Simulation summary

Ag2TiTe3O12 [C2/m] / r2SCAN / mean atomic volume 14 Å³/atom
Y5Si2Sb [I4/mcm] / r2SCAN / mean atomic volume 26 Å³/atom